DFT-HSE06 run on Zr3Nb2WN6 (space group P3m1) finished: volume per atom = 11 Å3/atom
DFT-PBEsol run on PdCuSb2 (space group P-3m1) finished: volume per atom = 20 Å3/atom